Relaxed structures from a DFT study of these cases:
- H2 adsorbed on a full inhibitor layer of methanethiol (bound by MeSH → CH3S* + ½ H2; 6.3 per nm²) on bare Ru(0001)
- the reaction CH3S* + H2 → MeSH + H* at a full inhibitor layer of methanethiol (bound by MeSH → CH3S* + ½ H2; 6.3 per nm²) on bare Ru(0001)

They can include metastable forms and reference structures, such as a clean host or a free molecule. Learned potentials proposed many of the starting structures, and made any amorphous part.

A slab (C10H32Ru100S10), relaxed in r2SCAN+rVV10 with the first 50 atoms held:
152
Lattice="13.485 0 0 -6.7425 11.6784 0 0 0 25" pbc="T T F"
Ru 0 1.557 6
Ru 2.697 1.557 6
Ru 5.394 1.557 6
Ru 8.091 1.557 6
Ru 10.788 1.557 6
Ru -1.349 3.893 6
Ru 1.348 3.893 6
Ru 4.045 3.893 6
Ru 6.742 3.893 6
Ru 9.439 3.893 6
Ru -2.697 6.229 6
Ru 0 6.229 6
Ru 2.697 6.229 6
Ru 5.394 6.229 6
Ru 8.091 6.229 6
Ru -4.046 8.564 6
Ru -1.349 8.564 6
Ru 1.348 8.564 6
Ru 4.045 8.564 6
Ru 6.742 8.564 6
Ru -5.394 10.9 6
Ru -2.697 10.9 6
Ru 0 10.9 6
Ru 2.697 10.9 6
Ru 5.394 10.9 6
Ru 1.348 0.779 8.126
Ru 4.045 0.779 8.126
Ru 6.742 0.779 8.126
Ru 9.439 0.779 8.126
Ru 12.136 0.779 8.126
Ru 0 3.114 8.126
Ru 2.697 3.114 8.126
Ru 5.394 3.114 8.126
Ru 8.091 3.114 8.126
Ru 10.788 3.114 8.126
Ru -1.349 5.45 8.126
Ru 1.348 5.45 8.126
Ru 4.045 5.45 8.126
Ru 6.742 5.45 8.126
Ru 9.439 5.45 8.126
Ru -2.697 7.786 8.126
Ru 0 7.786 8.126
Ru 2.697 7.786 8.126
Ru 5.394 7.786 8.126
Ru 8.091 7.786 8.126
Ru -4.046 10.121 8.126
Ru -1.349 10.121 8.126
Ru 1.348 10.121 8.126
Ru 4.045 10.121 8.126
Ru 6.742 10.121 8.126
Ru 5.406 1.548 10.237
Ru 2.698 1.56 10.234
Ru 8.076 1.566 10.247
Ru 10.791 1.553 10.242
Ru -1.341 3.887 10.241
Ru 6.754 3.889 10.242
Ru 9.441 3.887 10.227
Ru -2.693 6.22 10.232
Ru 2.698 6.225 10.216
Ru 8.087 6.246 10.242
Ru -4.042 8.565 10.227
Ru -1.339 8.556 10.239
Ru 1.331 8.577 10.244
Ru 4.055 8.551 10.23
Ru -2.693 10.891 10.232
Ru 2.698 10.897 10.226
Ru 5.402 10.9 10.236
Ru 0.004 1.558 10.261
Ru 1.345 3.907 10.259
Ru 4.042 3.908 10.27
Ru 0.006 6.226 10.261
Ru 5.376 6.22 10.267
Ru 6.748 8.567 10.261
Ru -5.408 10.914 10.253
Ru 0.004 10.901 10.262
Ru 1.351 0.768 12.325
Ru 4.039 0.782 12.277
Ru 9.428 0.774 12.286
Ru 12.161 0.817 12.332
Ru 2.677 3.108 12.315
Ru 5.425 3.104 12.302
Ru 8.086 3.091 12.319
Ru 10.776 3.129 12.297
Ru 1.346 5.433 12.319
Ru 9.43 5.45 12.28
Ru -1.32 5.485 12.319
Ru 6.759 5.48 12.301
Ru -2.699 7.793 12.28
Ru 2.688 7.791 12.259
Ru 5.426 7.845 12.337
Ru 8.102 7.782 12.319
Ru -4.047 10.125 12.289
Ru -1.322 10.15 12.325
Ru 1.351 10.099 12.315
Ru 4.038 10.134 12.277
Ru 6.715 0.744 12.358
Ru -0.031 3.087 12.352
Ru -0.023 7.752 12.362
Ru 6.715 10.103 12.351
Ru 4.102 5.437 12.549
S 2.782 1.587 14.029
S 9.434 3.952 14.006
S 2.639 6.416 14.022
S -3.949 8.625 14.017
S 2.782 10.964 14.022
S 5.594 4.557 14.064
S -1.015 2.072 14.312
S -0.996 6.637 14.34
S 5.752 9.088 14.32
S -0.976 11.348 14.316
H 0.674 4.983 15.122
H 0.523 0.38 15.234
H 7.296 7.38 15.215
H 0.523 9.588 15.163
H 7.445 1.959 15.531
C -0.007 1.25 15.618
C -0.107 5.589 15.574
C 6.771 8.25 15.608
C 0.015 10.453 15.586
H 4.446 1.769 15.734
C 2.934 7.029 15.724
H 3.874 7.58 15.703
H -2.287 8.693 15.723
C 3.38 11.131 15.743
H 4.462 11.225 15.689
C 3.372 1.588 15.762
C 9.74 4.145 15.795
C -3.375 8.706 15.753
C 5.309 4.667 15.864
H 10.392 5.01 15.909
H 2.11 7.709 15.942
H 0.69 1.98 16.025
H -0.863 4.931 16.004
H 7.478 8.969 16.017
H 0.73 11.144 16.028
H 4.303 4.309 16.078
H 9.664 0.34 16.178
H 3.173 0.607 16.193
H 10.228 3.239 16.157
H 5.43 5.702 16.174
H -3.752 9.626 16.199
H 7.488 1.96 16.279
H 2.844 2.365 16.314
H 6.05 4.03 16.347
H 8.787 4.309 16.295
H -3.749 7.832 16.285
H -0.7 10.14 16.35
H 3.106 10.234 16.299
H 12.775 0.955 16.399
H 0.298 6.237 16.353
H 2.952 6.208 16.439
H 6.074 7.956 16.398

A slab (C10H32Ru100S10), relaxed in r2SCAN+rVV10 with the first 50 atoms held:
152
Lattice="13.485 0 0 -6.7425 11.6784 0 0 0 25" pbc="T T F"
Ru 0 1.557 6
Ru 2.697 1.557 6
Ru 5.394 1.557 6
Ru 8.091 1.557 6
Ru 10.788 1.557 6
Ru -1.349 3.893 6
Ru 1.348 3.893 6
Ru 4.045 3.893 6
Ru 6.742 3.893 6
Ru 9.439 3.893 6
Ru -2.697 6.229 6
Ru 0 6.229 6
Ru 2.697 6.229 6
Ru 5.394 6.229 6
Ru 8.091 6.229 6
Ru -4.046 8.564 6
Ru -1.349 8.564 6
Ru 1.348 8.564 6
Ru 4.045 8.564 6
Ru 6.742 8.564 6
Ru -5.394 10.9 6
Ru -2.697 10.9 6
Ru 0 10.9 6
Ru 2.697 10.9 6
Ru 5.394 10.9 6
Ru 1.348 0.779 8.126
Ru 4.045 0.779 8.126
Ru 6.742 0.779 8.126
Ru 9.439 0.779 8.126
Ru 12.136 0.779 8.126
Ru 0 3.114 8.126
Ru 2.697 3.114 8.126
Ru 5.394 3.114 8.126
Ru 8.091 3.114 8.126
Ru 10.788 3.114 8.126
Ru -1.349 5.45 8.126
Ru 1.348 5.45 8.126
Ru 4.045 5.45 8.126
Ru 6.742 5.45 8.126
Ru 9.439 5.45 8.126
Ru -2.697 7.786 8.126
Ru 0 7.786 8.126
Ru 2.697 7.786 8.126
Ru 5.394 7.786 8.126
Ru 8.091 7.786 8.126
Ru -4.046 10.121 8.126
Ru -1.349 10.121 8.126
Ru 1.348 10.121 8.126
Ru 4.045 10.121 8.126
Ru 6.742 10.121 8.126
Ru 2.696 1.556 10.23
Ru 5.401 1.555 10.238
Ru 10.791 1.55 10.234
Ru -1.342 3.89 10.238
Ru 4.049 3.886 10.235
Ru 9.438 3.892 10.229
Ru -2.694 6.221 10.235
Ru 2.696 6.227 10.23
Ru 5.401 6.226 10.238
Ru -4.047 8.563 10.23
Ru -1.341 8.561 10.238
Ru 4.049 8.557 10.235
Ru -2.694 10.893 10.234
Ru 2.696 10.899 10.23
Ru 5.401 10.897 10.238
Ru 0.004 1.56 10.262
Ru 8.074 1.572 10.253
Ru 1.332 3.907 10.253
Ru 6.746 3.895 10.262
Ru 0.004 6.231 10.262
Ru 8.074 6.243 10.252
Ru 1.332 8.579 10.252
Ru 6.746 8.567 10.262
Ru -5.411 10.914 10.252
Ru 0.004 10.902 10.262
Ru 1.346 0.767 12.326
Ru 4.037 0.792 12.281
Ru 9.431 0.782 12.288
Ru 12.162 0.817 12.329
Ru 2.689 3.117 12.288
Ru 8.089 3.103 12.325
Ru 10.779 3.127 12.28
Ru 5.419 3.152 12.33
Ru 1.346 5.438 12.326
Ru -1.323 5.488 12.33
Ru 4.037 5.463 12.28
Ru 9.431 5.453 12.288
Ru -2.705 7.799 12.28
Ru 2.689 7.788 12.288
Ru 5.42 7.824 12.33
Ru 8.089 7.774 12.326
Ru -4.054 10.124 12.287
Ru 1.346 10.109 12.326
Ru 4.037 10.134 12.281
Ru -1.323 10.159 12.329
Ru 6.712 0.757 12.354
Ru -0.03 3.093 12.355
Ru 6.712 5.429 12.355
Ru -0.03 7.765 12.355
Ru 6.712 10.1 12.355
S 2.778 1.625 14.02
S 9.521 3.962 14.019
S 2.781 6.298 14.02
S -3.962 8.632 14.019
S 2.779 10.968 14.019
S -0.991 2.05 14.31
S 5.754 4.384 14.311
S -0.988 6.72 14.311
S 5.755 9.056 14.311
S -0.99 11.391 14.309
H 0.529 0.329 15.207
H 7.286 2.676 15.213
H 0.542 5.011 15.216
H 7.28 7.344 15.217
H 0.539 9.684 15.217
C 0.002 1.195 15.605
C 6.75 3.537 15.609
C 0.012 5.877 15.609
C 6.752 8.211 15.611
C 0.005 10.547 15.61
C 3.366 1.729 15.749
H 4.454 1.744 15.707
H -2.298 4.106 15.716
C 3.365 6.421 15.749
H 4.453 6.424 15.712
H -2.297 8.75 15.718
H 4.442 11.085 15.722
C 10.099 4.084 15.75
C -3.385 8.752 15.751
C 3.354 11.085 15.753
H 0.701 1.908 16.039
H 7.441 4.258 16.043
H 0.709 6.598 16.033
H 7.45 8.93 16.036
H 0.698 11.268 16.041
H 9.708 0.329 16.181
H 2.969 2.64 16.194
H 9.695 4.998 16.184
H 2.977 7.345 16.177
H -3.771 9.677 16.178
H 3.022 0.847 16.288
H 9.755 3.206 16.296
H 3.008 5.553 16.303
H -3.748 7.885 16.302
H 2.991 10.216 16.301
H 12.769 0.887 16.368
H 6.035 3.223 16.373
H -0.7 5.573 16.379
H 6.039 7.907 16.379
H -0.711 10.238 16.374
H -5.68 11.302 17.801
H -5.331 10.904 18.323

A slab (C10H30Ru100S10), relaxed in r2SCAN+rVV10 with the first 50 atoms held:
150
Lattice="13.485 0 0 -6.7425 11.6784 0 0 0 25" pbc="T T F"
Ru 0 1.557 6
Ru 2.697 1.557 6
Ru 5.394 1.557 6
Ru 8.091 1.557 6
Ru 10.788 1.557 6
Ru -1.349 3.893 6
Ru 1.348 3.893 6
Ru 4.045 3.893 6
Ru 6.742 3.893 6
Ru 9.439 3.893 6
Ru -2.697 6.229 6
Ru 0 6.229 6
Ru 2.697 6.229 6
Ru 5.394 6.229 6
Ru 8.091 6.229 6
Ru -4.046 8.564 6
Ru -1.349 8.564 6
Ru 1.348 8.564 6
Ru 4.045 8.564 6
Ru 6.742 8.564 6
Ru -5.394 10.9 6
Ru -2.697 10.9 6
Ru 0 10.9 6
Ru 2.697 10.9 6
Ru 5.394 10.9 6
Ru 1.348 0.779 8.126
Ru 4.045 0.779 8.126
Ru 6.742 0.779 8.126
Ru 9.439 0.779 8.126
Ru 12.136 0.779 8.126
Ru 0 3.114 8.126
Ru 2.697 3.114 8.126
Ru 5.394 3.114 8.126
Ru 8.091 3.114 8.126
Ru 10.788 3.114 8.126
Ru -1.349 5.45 8.126
Ru 1.348 5.45 8.126
Ru 4.045 5.45 8.126
Ru 6.742 5.45 8.126
Ru 9.439 5.45 8.126
Ru -2.697 7.786 8.126
Ru 0 7.786 8.126
Ru 2.697 7.786 8.126
Ru 5.394 7.786 8.126
Ru 8.091 7.786 8.126
Ru -4.046 10.121 8.126
Ru -1.349 10.121 8.126
Ru 1.348 10.121 8.126
Ru 4.045 10.121 8.126
Ru 6.742 10.121 8.126
Ru 10.791 1.55 10.234
Ru 2.696 1.557 10.23
Ru 5.401 1.554 10.238
Ru -1.342 3.89 10.238
Ru 4.049 3.886 10.235
Ru 9.438 3.892 10.23
Ru -2.694 6.221 10.235
Ru 2.696 6.227 10.23
Ru 5.401 6.226 10.238
Ru -4.047 8.563 10.23
Ru -1.341 8.562 10.238
Ru 4.049 8.557 10.234
Ru -2.694 10.892 10.235
Ru 2.696 10.899 10.23
Ru 5.401 10.897 10.238
Ru 0.003 1.559 10.262
Ru 8.074 1.572 10.252
Ru 1.332 3.907 10.253
Ru 6.746 3.895 10.262
Ru 0.004 6.232 10.263
Ru 8.075 6.243 10.253
Ru 1.332 8.579 10.252
Ru 6.746 8.567 10.262
Ru -5.411 10.914 10.252
Ru 0.004 10.902 10.263
Ru 1.346 0.767 12.326
Ru 4.037 0.792 12.28
Ru 9.432 0.78 12.288
Ru 12.162 0.816 12.33
Ru 2.689 3.117 12.288
Ru 8.088 3.103 12.325
Ru 10.78 3.127 12.28
Ru 5.42 3.152 12.33
Ru 1.347 5.439 12.326
Ru -1.322 5.487 12.33
Ru 4.037 5.463 12.28
Ru 9.432 5.452 12.288
Ru -2.705 7.799 12.28
Ru 2.689 7.788 12.287
Ru 5.42 7.823 12.33
Ru 8.089 7.774 12.326
Ru -4.053 10.123 12.287
Ru 1.347 10.11 12.325
Ru 4.037 10.134 12.28
Ru -1.322 10.16 12.33
Ru 6.712 0.758 12.354
Ru -0.031 3.092 12.355
Ru 6.712 5.428 12.354
Ru -0.03 7.764 12.356
Ru 6.713 10.1 12.355
S 2.777 1.626 14.019
S 9.523 3.962 14.019
S 2.782 6.298 14.02
S -3.96 8.633 14.021
S 2.784 10.969 14.022
S -0.992 2.049 14.311
S 5.754 4.383 14.311
S -0.987 6.718 14.312
S 5.758 9.054 14.31
S -0.991 11.398 14.309
H 0.547 0.345 15.213
H 7.284 2.674 15.215
H 0.541 5.006 15.215
H 7.285 7.344 15.218
H 0.552 9.709 15.229
C 0.004 1.201 15.61
C 6.754 3.539 15.609
C 0.014 5.873 15.609
C 6.755 8.211 15.61
C 0.015 10.574 15.615
H 4.444 1.763 15.714
H -2.291 4.11 15.711
C 10.106 4.094 15.749
C 3.37 6.416 15.749
H 4.457 6.443 15.707
C -3.368 8.754 15.748
H -2.281 8.795 15.702
H 4.457 10.978 15.717
C 3.375 11.102 15.749
C 3.357 1.742 15.75
H 0.689 1.924 16.049
H 7.452 4.259 16.033
H 0.714 6.592 16.031
H 7.453 8.93 16.035
H 0.706 11.305 16.031
H 9.836 0.405 16.129
H 2.953 2.654 16.187
H 9.707 5.014 16.175
H 2.964 7.326 16.189
H -3.784 9.657 16.193
H 3.013 0.862 16.293
H 9.759 3.223 16.304
H 3.034 5.534 16.293
H -3.69 7.865 16.29
H 2.92 10.308 16.339
H 12.771 0.88 16.367
H 6.043 3.235 16.379
H -0.696 5.57 16.38
H 6.042 7.906 16.379
H -0.694 10.271 16.388

A slab (C9H28Ru100S9), relaxed in r2SCAN+rVV10 with the first 50 atoms held:
146
Lattice="13.485 0 0 -6.7425 11.6784 0 0 0 25" pbc="T T F"
Ru 0 1.557 6
Ru 2.697 1.557 6
Ru 5.394 1.557 6
Ru 8.091 1.557 6
Ru 10.788 1.557 6
Ru -1.349 3.893 6
Ru 1.348 3.893 6
Ru 4.045 3.893 6
Ru 6.742 3.893 6
Ru 9.439 3.893 6
Ru -2.697 6.229 6
Ru 0 6.229 6
Ru 2.697 6.229 6
Ru 5.394 6.229 6
Ru 8.091 6.229 6
Ru -4.046 8.564 6
Ru -1.349 8.564 6
Ru 1.348 8.564 6
Ru 4.045 8.564 6
Ru 6.742 8.564 6
Ru -5.394 10.9 6
Ru -2.697 10.9 6
Ru 0 10.9 6
Ru 2.697 10.9 6
Ru 5.394 10.9 6
Ru 1.348 0.779 8.126
Ru 4.045 0.779 8.126
Ru 6.742 0.779 8.126
Ru 9.439 0.779 8.126
Ru 12.136 0.779 8.126
Ru 0 3.114 8.126
Ru 2.697 3.114 8.126
Ru 5.394 3.114 8.126
Ru 8.091 3.114 8.126
Ru 10.788 3.114 8.126
Ru -1.349 5.45 8.126
Ru 1.348 5.45 8.126
Ru 4.045 5.45 8.126
Ru 6.742 5.45 8.126
Ru 9.439 5.45 8.126
Ru -2.697 7.786 8.126
Ru 0 7.786 8.126
Ru 2.697 7.786 8.126
Ru 5.394 7.786 8.126
Ru 8.091 7.786 8.126
Ru -4.046 10.121 8.126
Ru -1.349 10.121 8.126
Ru 1.348 10.121 8.126
Ru 4.045 10.121 8.126
Ru 6.742 10.121 8.126
Ru 10.797 1.55 10.228
Ru 2.696 1.555 10.23
Ru 5.402 1.556 10.238
Ru 8.076 1.573 10.249
Ru -1.341 3.892 10.242
Ru 4.048 3.889 10.239
Ru 9.439 3.894 10.231
Ru -2.694 6.227 10.24
Ru 2.692 6.224 10.226
Ru 5.401 6.226 10.238
Ru -4.047 8.564 10.223
Ru -1.343 8.562 10.232
Ru 4.044 8.553 10.241
Ru -2.694 10.888 10.238
Ru 2.698 10.898 10.221
Ru 5.404 10.893 10.241
Ru 0.003 1.559 10.263
Ru 1.332 3.908 10.255
Ru 6.748 3.896 10.266
Ru 0.003 6.227 10.251
Ru 8.079 6.245 10.254
Ru 1.339 8.574 10.258
Ru 6.75 8.564 10.264
Ru -5.408 10.908 10.256
Ru 0.005 10.903 10.264
Ru 1.348 0.758 12.322
Ru 4.036 0.793 12.279
Ru 9.438 0.791 12.274
Ru 12.161 0.813 12.327
Ru 2.689 3.113 12.287
Ru 8.094 3.107 12.324
Ru 10.785 3.122 12.279
Ru 5.419 3.152 12.336
Ru -1.314 5.483 12.284
Ru 4.036 5.454 12.283
Ru 9.444 5.456 12.291
Ru -2.637 7.76 12.314
Ru -0.075 7.765 12.312
Ru 2.699 7.762 12.335
Ru 5.423 7.818 12.329
Ru 8.102 7.768 12.33
Ru -4.044 10.109 12.298
Ru 4.046 10.132 12.281
Ru -1.321 10.151 12.335
Ru 6.711 0.76 12.351
Ru -0.037 3.098 12.366
Ru 1.29 5.432 12.352
Ru 6.712 5.424 12.356
Ru 1.358 10.145 12.374
Ru 6.722 10.087 12.363
H 1.265 8.573 13.287
S 2.773 1.622 14.016
S 9.583 3.993 14.037
S 2.72 6.185 14.006
S -3.905 8.587 14.013
S 2.827 11.022 14.019
S -0.984 2.02 14.32
S 5.773 4.382 14.326
S 5.775 9.02 14.322
S -0.998 11.426 14.3
H 7.34 7.301 15.147
H 0.545 0.286 15.181
H 7.312 2.656 15.19
H 0.574 9.805 15.291
C 0.01 1.138 15.596
C 6.804 3.528 15.596
H -2.162 4.589 15.573
C 6.772 8.12 15.584
C 0.023 10.676 15.638
C 3.355 1.73 15.745
H 4.435 1.858 15.703
C 10.291 4.263 15.707
C -3.314 8.67 15.748
H -2.24 8.839 15.702
C 3.017 6.279 15.8
H 4.446 10.98 15.758
C 3.362 11.084 15.765
H 3.849 6.968 15.948
H 7.525 4.239 15.998
H 0.705 11.435 16.017
H 0.7 1.846 16.05
H 7.433 8.831 16.078
H 9.794 0.361 16.186
H 2.871 2.582 16.22
H 9.698 5.027 16.209
H 3.281 5.282 16.151
H -3.535 7.72 16.234
H 3.103 0.801 16.256
H 12.777 0.807 16.348
H 10.261 3.322 16.254
H 2.111 6.645 16.281
H 6.055 7.731 16.309
H -3.817 9.492 16.255
H 2.908 10.251 16.301
H 6.112 3.233 16.387
H -0.677 10.397 16.428

A slab (C10H30Ru100S10), relaxed in r2SCAN+rVV10 with the first 50 atoms held:
150
Lattice="13.485 0 0 -6.7425 11.6784 0 0 0 25" pbc="T T F"
Ru 0 1.557 6
Ru 2.697 1.557 6
Ru 5.394 1.557 6
Ru 8.091 1.557 6
Ru 10.788 1.557 6
Ru -1.349 3.893 6
Ru 1.348 3.893 6
Ru 4.045 3.893 6
Ru 6.742 3.893 6
Ru 9.439 3.893 6
Ru -2.697 6.229 6
Ru 0 6.229 6
Ru 2.697 6.229 6
Ru 5.394 6.229 6
Ru 8.091 6.229 6
Ru -4.046 8.564 6
Ru -1.349 8.564 6
Ru 1.348 8.564 6
Ru 4.045 8.564 6
Ru 6.742 8.564 6
Ru -5.394 10.9 6
Ru -2.697 10.9 6
Ru 0 10.9 6
Ru 2.697 10.9 6
Ru 5.394 10.9 6
Ru 1.348 0.779 8.126
Ru 4.045 0.779 8.126
Ru 6.742 0.779 8.126
Ru 9.439 0.779 8.126
Ru 12.136 0.779 8.126
Ru 0 3.114 8.126
Ru 2.697 3.114 8.126
Ru 5.394 3.114 8.126
Ru 8.091 3.114 8.126
Ru 10.788 3.114 8.126
Ru -1.349 5.45 8.126
Ru 1.348 5.45 8.126
Ru 4.045 5.45 8.126
Ru 6.742 5.45 8.126
Ru 9.439 5.45 8.126
Ru -2.697 7.786 8.126
Ru 0 7.786 8.126
Ru 2.697 7.786 8.126
Ru 5.394 7.786 8.126
Ru 8.091 7.786 8.126
Ru -4.046 10.121 8.126
Ru -1.349 10.121 8.126
Ru 1.348 10.121 8.126
Ru 4.045 10.121 8.126
Ru 6.742 10.121 8.126
Ru 10.792 1.548 10.233
Ru 2.698 1.554 10.215
Ru 8.088 1.575 10.244
Ru -1.339 3.886 10.241
Ru 1.331 3.906 10.245
Ru 4.055 3.879 10.229
Ru 9.443 3.894 10.227
Ru -2.693 6.22 10.234
Ru 2.698 6.225 10.226
Ru 5.402 6.228 10.236
Ru -4.044 8.567 10.233
Ru -1.337 8.555 10.236
Ru 1.333 8.573 10.244
Ru 4.048 8.561 10.242
Ru 0.011 10.896 10.24
Ru 2.698 10.894 10.228
Ru 5.401 10.895 10.24
Ru 5.376 1.549 10.267
Ru 0.005 1.555 10.261
Ru 6.747 3.896 10.261
Ru 0.004 6.23 10.263
Ru 8.076 6.243 10.252
Ru 6.745 8.566 10.26
Ru -5.398 10.914 10.258
Ru -2.701 10.915 10.269
Ru 1.345 0.762 12.319
Ru 6.759 0.808 12.3
Ru 9.43 0.78 12.283
Ru 12.165 0.815 12.319
Ru 2.688 3.121 12.259
Ru 8.102 3.112 12.319
Ru 10.786 3.123 12.28
Ru 5.426 3.173 12.336
Ru 1.352 5.428 12.316
Ru -1.32 5.48 12.329
Ru 4.039 5.462 12.275
Ru 9.438 5.455 12.288
Ru -2.704 7.79 12.279
Ru 2.686 7.78 12.285
Ru 5.418 7.823 12.331
Ru 8.093 7.774 12.322
Ru -4.066 10.116 12.314
Ru -1.317 10.112 12.3
Ru 1.343 10.096 12.318
Ru 4.034 10.136 12.297
Ru -0.023 3.082 12.363
Ru 6.715 5.431 12.352
Ru -0.027 7.754 12.356
Ru 6.711 10.094 12.351
Ru 4.101 0.766 12.55
S 2.635 1.742 14.019
S 9.536 3.959 14.016
S 2.786 6.291 14.02
S -3.969 8.594 14.027
S 2.683 10.946 14.004
S -1.149 11.56 14.061
S -1.004 1.971 14.34
S 5.756 4.407 14.322
S -0.977 6.701 14.312
S 5.724 9.078 14.31
H 0.691 0.348 15.136
H 7.306 2.697 15.203
H 0.55 4.982 15.198
H 7.27 7.394 15.231
C -0.128 0.914 15.575
C 6.771 3.556 15.605
C 0.025 5.846 15.601
C 6.726 8.254 15.619
C 2.924 2.322 15.733
H 3.861 2.88 15.725
C 10.119 4.046 15.749
H -2.281 4.101 15.711
C 3.383 6.45 15.743
H 4.47 6.484 15.694
H -2.319 8.751 15.747
C -3.394 8.574 15.765
C 2.971 11.031 15.804
C -1.422 11.63 15.865
H 10.337 0.227 15.991
H 12.608 0.216 15.952
H 2.094 2.99 15.964
H 7.47 4.275 16.031
H 0.727 6.56 16.028
H 7.411 8.988 16.04
H 3.489 10.119 16.105
H -2.425 11.263 16.077
H 5.441 0.98 16.199
H 9.688 4.931 16.216
H 2.973 7.367 16.164
H -3.599 7.588 16.182
H 9.805 3.139 16.266
H 3.057 5.579 16.311
H -3.924 9.345 16.322
H -0.676 10.984 16.328
H 2.01 11.128 16.307
H 2.947 1.485 16.429
H 0.223 1.55 16.389
H 6.07 3.246 16.384
H -0.685 5.537 16.371
H 6.018 7.943 16.388

A slab (C9H28Ru100S9), relaxed in r2SCAN+rVV10 with the first 50 atoms held:
146
Lattice="13.485 0 0 -6.7425 11.6784 0 0 0 25" pbc="T T F"
Ru 0 1.557 6
Ru 2.697 1.557 6
Ru 5.394 1.557 6
Ru 8.091 1.557 6
Ru 10.788 1.557 6
Ru -1.349 3.893 6
Ru 1.348 3.893 6
Ru 4.045 3.893 6
Ru 6.742 3.893 6
Ru 9.439 3.893 6
Ru -2.697 6.229 6
Ru 0 6.229 6
Ru 2.697 6.229 6
Ru 5.394 6.229 6
Ru 8.091 6.229 6
Ru -4.046 8.564 6
Ru -1.349 8.564 6
Ru 1.348 8.564 6
Ru 4.045 8.564 6
Ru 6.742 8.564 6
Ru -5.394 10.9 6
Ru -2.697 10.9 6
Ru 0 10.9 6
Ru 2.697 10.9 6
Ru 5.394 10.9 6
Ru 1.348 0.779 8.126
Ru 4.045 0.779 8.126
Ru 6.742 0.779 8.126
Ru 9.439 0.779 8.126
Ru 12.136 0.779 8.126
Ru 0 3.114 8.126
Ru 2.697 3.114 8.126
Ru 5.394 3.114 8.126
Ru 8.091 3.114 8.126
Ru 10.788 3.114 8.126
Ru -1.349 5.45 8.126
Ru 1.348 5.45 8.126
Ru 4.045 5.45 8.126
Ru 6.742 5.45 8.126
Ru 9.439 5.45 8.126
Ru -2.697 7.786 8.126
Ru 0 7.786 8.126
Ru 2.697 7.786 8.126
Ru 5.394 7.786 8.126
Ru 8.091 7.786 8.126
Ru -4.046 10.121 8.126
Ru -1.349 10.121 8.126
Ru 1.348 10.121 8.126
Ru 4.045 10.121 8.126
Ru 6.742 10.121 8.126
Ru 10.803 1.542 10.226
Ru 2.703 1.557 10.218
Ru 8.089 1.571 10.249
Ru -1.339 3.892 10.243
Ru 1.335 3.905 10.247
Ru 4.055 3.886 10.24
Ru 9.444 3.895 10.227
Ru -0.001 6.223 10.228
Ru 2.699 6.222 10.224
Ru 5.405 6.217 10.233
Ru 8.08 6.238 10.236
Ru -4.039 8.567 10.226
Ru -1.335 8.554 10.239
Ru 6.754 8.558 10.229
Ru 2.703 10.896 10.203
Ru 5.377 1.549 10.269
Ru 0.006 1.558 10.26
Ru 6.751 3.895 10.268
Ru -2.693 6.231 10.251
Ru 1.348 8.564 10.253
Ru 4.043 8.582 10.277
Ru -5.379 10.91 10.263
Ru -2.693 10.907 10.27
Ru 0.011 10.891 10.255
Ru 5.379 10.887 10.268
Ru 1.347 0.761 12.314
Ru 6.77 0.818 12.307
Ru 9.443 0.794 12.267
Ru 12.172 0.833 12.324
Ru 2.692 3.135 12.268
Ru 8.111 3.106 12.316
Ru 10.789 3.121 12.277
Ru 5.432 3.172 12.342
Ru 1.304 5.445 12.329
Ru -1.304 5.481 12.28
Ru 4.031 5.455 12.293
Ru 9.446 5.462 12.288
Ru -2.654 7.749 12.335
Ru -0.036 7.758 12.296
Ru 2.677 7.77 12.311
Ru 5.439 7.78 12.291
Ru 8.113 7.769 12.299
Ru -4.056 10.1 12.325
Ru -1.308 10.136 12.341
Ru 6.769 10.14 12.305
Ru -0.03 3.096 12.369
Ru 6.716 5.43 12.355
Ru 1.364 10.093 12.353
Ru 4.083 0.766 12.533
Ru 4.104 10.094 12.558
H 0.04 9.261 13.354
S 2.624 1.728 14.006
S 9.591 3.998 14.035
S 2.661 6.205 14.008
S -4.055 8.5 14.026
S 2.581 11.061 14
S 5.564 9.163 14.091
S -1.258 11.585 14.122
S -1.019 2.001 14.34
S 5.768 4.408 14.335
H 0.579 0.28 15.131
H 7.324 2.674 15.158
C -0.129 0.971 15.586
C 6.802 3.527 15.588
H -2.146 4.551 15.58
C 10.3 4.245 15.708
H 3.948 8.525 15.74
H -2.838 10.641 15.668
C 3.06 2.01 15.762
H 4.073 2.409 15.78
C 2.725 5.959 15.818
H 8.616 7.163 15.841
C -4.487 8.182 15.783
C 4.963 8.915 15.803
C -1.795 10.943 15.757
C 2.452 11.262 15.809
H 8.282 0.155 15.982
H 7.516 4.229 16.017
H 2.36 4.955 16.026
H -1.168 10.075 15.965
H 12.578 0.409 16.107
H 3.762 6.059 16.138
H 8.222 8.895 16.062
H 10.064 0.144 16.154
H 2.355 2.742 16.15
H 10.249 3.301 16.248
H 9.726 5.019 16.216
H 2.979 1.079 16.319
H 0.37 1.627 16.3
H 2.083 6.702 16.289
H 5.623 8.188 16.276
H 4.987 9.863 16.339
H 2.391 10.286 16.288
H 6.112 3.197 16.368
H -3.601 8.305 16.406
H 5.082 0.031 16.519
